crystal, symmetry, method, calculated band gap [eV]
HfSiC2, R3m, HSEsol, 2.0
Bi4Se3S2Te, Cm, HSE, 0.7